First-principles data

Calculations on a Ga atom (neighbours O at 1.80, 1.83 and 2.02 Å; H at 1.55 Å; nearest metal In at 2.99 Å; 1.55 Å from the defect) at an O vacancy holding two H (charge 0; as two H on metals; the missing O was bonded to 2 Ga; nearest metals Ga at 1.7 Å, Ga at 1.9 Å, Ga at 2.6 Å, In at 3.4 Å and In at 3.5 Å) in indium gallium oxide (amorphous, 1 In per 2 Ga) with HSE06 ΔSCF on r2SCAN geometries (remark: not checked against measurements; a learned potential made the glass; includes a lasting rearrangement of the glass) yield a Ga 2p binding energy relative to the average for gallium in the defect-free film of -0.09 eV.
With HSE06, we obtain for $\mathrm{Pd_{i}}$ in cristobalite-like GeSe$_{2}$ in I$\bar{4}$2d (remark: a lower state may be missing; this method missed its lab check on levels) a zero-phonon line (ZPL) for electron capture at q = +1 of 1.32 eV, a reorganisation energy λ for electron capture by a centre of charge +1 of 0.24 eV, an average phonon energy ⟨ħω⟩ for electron trapping at a defect of charge +1 of 16 meV, a classical CC-diagram barrier to nonradiative electron trapping by a defect of charge +1 of 1.21 eV, a photoluminescence peak energy for radiative recombination of a conduction-band electron with the defect in charge state +1 of 1.08 eV and an emission FWHM at room temperature for electron capture in charge state +1 of 0.27 eV.
Calculations on boundary diffusion of Nb in hcp Ru along the (10$\bar{1}$2)[1$\bar{2}$10] symmetric tilt boundary with r2SCAN (remark: this method missed its lab check) yield a segregation energy from the Ru lattice interior, most stable bulk site as reference (negative = stable segregation) of -0.59 eV.
Calculations on the $\mathrm{C_{i}}$–$\mathrm{Al_{Si}}$ pair in 4H-SiC in P6$_{3}$mc (4H polytype, charge +3, Cs symmetry, atom: the defect's C, with 2 C and 1 Al as neighbours) with r2SCAN (remark: further local modes may be missing) yield an Einstein wavenumber ν̃_E in the stiffest direction with the remaining atoms held fixed of 1380 cm^-1, an Einstein-oscillator wavenumber ν̃_E for one atom vibrating along its second-stiffest axis in an otherwise rigid lattice of 577 cm^-1 and a single-atom vibrational frequency in the softest direction with all other atoms frozen of 476 cm^-1.
Calculations on the transition state of the gas-phase protolysis MoO(OH)Cl3 + H2O → MoO(OH)2Cl2 + HCl (singlet path) with ωB97X-D3(BJ) yield a distance between the Mo and Cl atoms of the bond being broken of 3.02 Å, a breaking-bond Mo-Cl MBO of 0.34, a distance between the H and O atoms of the bond being broken of 1.32 Å, a breaking-bond H-O MBO of 0.32, a r(Mo–O) for the bond being formed of 2.04 Å and a Mayer bond index for the forming Mo-O bond of 0.68.
With G0W0@ωB97X-D3(BJ)//ωB97X-D3(BJ), we obtain for gaseous GeH2Ph (name: dihydrido(phenyl)germanium) (remark: not checked against measurements) a negative of the energy of occupied level 7 relative to vacuum, counted from the highest, degenerate levels grouped of 12.4 eV, a negative of the energy of occupied level 8 relative to vacuum, counted from the highest, degenerate levels grouped of 12.7 eV, a negative of the energy of occupied level 9 relative to vacuum, counted from the highest, degenerate levels grouped of 13.6 eV, a negative of the energy of occupied level 10 relative to vacuum, counted from the highest, degenerate levels grouped of 14.6 eV, a negative of the energy of occupied level 11 relative to vacuum, counted from the highest, degenerate levels grouped of 15.1 eV and a negative of the energy of occupied level 12 relative to vacuum, counted from the highest, degenerate levels grouped of 15.5 eV.
Calculations on an O atom (bonded to 3 Zr at 2.04 to 2.23 Å; 2.0 Å from the defect's centre; 1.0 Å into the amorphous ZrO2 from the interface) at an O vacancy (charge +2; 1.8 Å into the amorphous ZrO2 from the interface) in a stack of a-ZrO$_{2}$ on a-Al$_{2}$O$_{3}$ with PBEsol ΔSCF on HSE06 geometries (remark: atoms' shifts narrowly missed their lab check; one small model of the interface; includes a wider rearrangement of the stack) yield an O 1s BE shift vs. the same atom without the defect of 0.63 eV, an O 1s binding-energy shift excluding final-state screening, vs. the same atom with no defect of 0.57 eV and a final-state term of ΔE$_{B}$(O 1s) relative to the same atom in the defect-free model of 0.06 eV.
Calculations on the aqueous cleavage of the Ti-N bond of Ti(OH)3-NH2 (a cluster model of the oxidised surface of a nitride of Ti) by H3PO4 (3 further explicit waters, etchant at 1 mol/L, a path on which the metal first binds the new group) with ωB97M-V/SMD//B3LYP-D4 (remark: this method missed its lab check; the metal has fewer neighbors than in many solids, so may react far more easily than its film; the metal may hold too few waters; ωB97M-V's barriers on metals are below measured ones) yield a contribution of the gas-phase electronic energy to Δ‡G at T = 25 °C of 59.7 kJ mol⁻¹, a solvation contribution to the Gibbs free energy of activation (implicit solvent, 25 °C) of -12.4 kJ mol⁻¹, a ZPE contribution to ΔG‡ at 25 °C of -1.6 kJ mol⁻¹, a thermal enthalpy correction to ΔG‡ (excluding ZPE) at 25 °C of 0.9 kJ mol⁻¹ and an entropic barrier −TΔS‡ at 25 °C of -2.9 kJ mol⁻¹.